Calculated properties

| compound | space group | system | functional | result |
|---|---|---|---|---|
| La6ZnGe2S14 | P3 | (11-20) surface, ending in La over La and S, from the bulk band edges | HSE06 hybrid DFT | ionization energy 4.77 eV |
| orthorhombic YFeO3 | Pnma | - | r²SCAN+U | formation energy -2.87 eV per atom |